When Br2ICl in C2/m is calculated with TASK, the harmonic average of the effective mass of holes over crystal directions is 1.375 m0.